r2SCAN with a full core hole predicts that an O atom (neighbours Ga at 1.85 Å (which has 4 O), Zn at 1.90 Å (4 O), Zn at 2.07 Å (5 O)) in amorphous InGaZnO4 quenched at 3 K/ps (defect-free, quenched sample 5, 1 eV broadening, energy scale calibrated to ZnO's measured peak) (remark: such values missed their lab check; a learned potential made the glass) has an onset of the O K-edge absorption (where the cross-section reaches 0.25 Mb) of 532.09 eV, a centroid of the O K-edge absorption (over 528 to 548 eV) of 538.53 eV, a peak energy of the O K-edge absorption (1st of 3 peaks) of 534.8 eV, a peak energy of the O K-edge absorption (2nd of 3 peaks) of 540.2 eV and a peak energy of the O K-edge absorption (3rd of 3 peaks) of 545.7 eV.